DFT results

Pb4TeS3 (space group Pm-3m) by PBE -> volume per atom 29.5 A^3/atom
Sn2SO3 (space group R-3m) by r²SCAN -> volume per atom 16.5 A^3/atom
rhombohedral B2NP(11-20) (space group No. 160), film 8.7 angstroms in thickness by HSE06 -> computed E_g 1.15 eV
rhombohedral GaBP2(11-20) (space group No. 160), film 5.2 angstroms in thickness by HSE06@PBE -> electron affinity 3.64 eV